Simulation summary

Crystal & Space group & System & Method & Remark & Result \\
\hline
NiRhAl$_{2}$ & Imm2 & with the lattice vectors of NiAgAl$_{2}$ & r2SCAN meta-GGA & - & average nearest-neighbour interatomic distance 2.610 Å; Rh-site bond length averaged over the 12 nearest neighbours 2.728 Å \\
15R-zinc sulfide & - & applied [1-100]–[11-20] shear of +2.25% & r2SCAN meta-GGA & - & average nearest-neighbour interatomic distance 2.330 Å; shortest Zn nearest-neighbour distance 2.328 Å; maximum first-shell bond length around zinc 2.338 Å \\
BaYbCu2Se2F2 & P4mm & on the lattice of BaEuCu2Se2F2 & DFT (PBEsol) & - & average nearest-neighbour interatomic distance 2.439 Å \\
β-HgS & F-43m & +3.6% uniaxial strain along [110], other dimensions held & r2SCAN meta-GGA & - & average nearest-neighbour interatomic distance 2.601 Å; shortest S nearest-neighbour distance 2.601 Å; maximum first-shell bond length around sulfur 2.605 Å \\
CoPt$_{2}$Ni$_{9}$ & P4/mmm & ε = +1.6% along [100], all other strain components zero & r2SCAN meta-GGA & - & average nearest-neighbour interatomic distance 2.503 Å; shortest Pt nearest-neighbour distance 2.560 Å; maximum first-shell bond length around platinum 2.592 Å \\
BaAs$_{2}$O$_{6}$ & C2/c & ε = +1.5% along [001], all other strain components zero & HSE06 hybrid DFT & - & average nearest-neighbour interatomic distance 1.849 Å; shortest O nearest-neighbour distance 1.653 Å; maximum first-shell bond length around oxygen 1.886 Å \\
chalcopyrite copper aluminum disulfide & I-42d & +1% biaxial (001) strain at constant perpendicular cell length & HSE06 hybrid DFT & - & average nearest-neighbour interatomic distance 2.289 Å; shortest Cu nearest-neighbour distance 2.351 Å; maximum first-shell bond length around copper 2.351 Å \\
Pt3S3TeSe2 & Cm & +1.6% biaxial strain in the (001) plane, other dimensions held & DFT (PBEsol) & - & average nearest-neighbour interatomic distance 2.442 Å; shortest S nearest-neighbour distance 2.355 Å; maximum first-shell bond length around sulfur 2.459 Å \\
wurtzite cadmium selenide & - & ε = +2.4% along [1-100], all other strain components zero & HSE06 hybrid DFT & - & average nearest-neighbour interatomic distance 2.680 Å; shortest Cd nearest-neighbour distance 2.680 Å; maximum first-shell bond length around cadmium 2.689 Å \\
aluminum selenide & Pna2$_{1}$ & ε = +1.6% along [100], all other strain components zero & r2SCAN meta-GGA & - & average nearest-neighbour interatomic distance 2.418 Å; shortest Se nearest-neighbour distance 2.371 Å; maximum first-shell bond length around selenium 3.266 Å \\
ordered Sn$_{0.45}$Ge$_{0.15}$Si$_{0.4}$ & C2 & ε = +2% along [001], all other strain components zero & r2SCAN meta-GGA & - & average nearest-neighbour interatomic distance 2.566 Å; shortest Si nearest-neighbour distance 2.466 Å; maximum first-shell bond length around silicon 2.633 Å \\
ilmenite-type calcium stannate & - & applied [1-100]–[11-20] shear of +1.5% & r2SCAN meta-GGA & - & average nearest-neighbour interatomic distance 2.106 Å; shortest O nearest-neighbour distance 2.056 Å; maximum first-shell bond length around oxygen 2.470 Å \\
TiVAl & I4mm & with the lattice vectors of CoVAl & DFT (PBEsol) & - & average nearest-neighbour interatomic distance 2.491 Å; Ti-site bond length averaged over the 12 nearest neighbours 2.620 Å \\
In$_{6}$AsSb$_{5}$ & Pmm2 & with the lattice vectors of Ga$_{6}$AsSb$_{5}$ & r2SCAN meta-GGA & - & average nearest-neighbour interatomic distance 2.596 Å; In-site bond length averaged over the 4 nearest neighbours 2.625 Å \\
V5Al2C3 & R-3m & +4.5% shear strain between [1-100] and [11-20] & r2SCAN meta-GGA & - & average nearest-neighbour interatomic distance 2.137 Å; shortest V nearest-neighbour distance 1.970 Å; maximum first-shell bond length around vanadium 2.102 Å \\
Zr2S3Se & - & sheet & HSE06 hybrid DFT & - & average nearest-neighbour interatomic distance 2.579 Å; vertical height h between the lowest and highest atoms 3.304 Å; unit-cell parameter a 3.703 Å; b lattice parameter 12.82 Å; Zr-site bond length averaged over the 6 nearest neighbours 2.593 Å \\
PdS$_{2}$Br$_{6}$ & P-1 & with the lattice vectors of PdS$_{2}$Cl$_{6}$ & rev-vdW-DF2 & - & average nearest-neighbour interatomic distance 2.287 Å; average distance from the Br site to its first coordination shell 2.308 Å \\
Na3TaF8 & C2/c & +2% biaxial strain in the (100) plane, other dimensions held & r2SCAN meta-GGA & - & average nearest-neighbour interatomic distance 2.083 Å; shortest F nearest-neighbour distance 1.999 Å; maximum first-shell bond length around fluorine 2.540 Å \\
Ca$_{2}$Cu$_{2}$Zn & Immm & with the lattice vectors of Ca$_{2}$Ru$_{2}$Zn & r2SCAN meta-GGA & - & average nearest-neighbour interatomic distance 2.699 Å; Cu-site bond length averaged over the 4 nearest neighbours 2.504 Å \\
AgNiI4 & C2 & +4.5% shear strain between [010] and [100] & DFT (PBEsol) & - & average nearest-neighbour interatomic distance 2.510 Å; shortest Ni nearest-neighbour distance 2.458 Å; maximum first-shell bond length around nickel 2.475 Å \\
Li8Ge & I4/mmm & - & DFT (PBEsol) & doubtful & average nearest-neighbour interatomic distance 2.637 Å \\
ZnGa$_{2}$SnO$_{6}$ & R3 & ε = +3% along [11-20], all other strain components zero & HSE06 hybrid DFT & - & average nearest-neighbour interatomic distance 1.964 Å; shortest Zn nearest-neighbour distance 2.041 Å; maximum first-shell bond length around zinc 2.315 Å \\
LuPtC$_{2}$ & P4/nmm & with the lattice vectors of LuNiC$_{2}$ & r2SCAN meta-GGA & - & average nearest-neighbour interatomic distance 1.759 Å; Pt-site bond length averaged over the 4 nearest neighbours 2.198 Å \\
Hf$_{2}$Sn$_{3}$S$_{10}$ & C2/m & with the lattice vectors of Hf$_{2}$Sn$_{3}$Se$_{10}$ & r2SCAN+D3(BJ) & - & average nearest-neighbour interatomic distance 2.587 Å; S-site bond length averaged over the 3 nearest neighbours 2.602 Å \\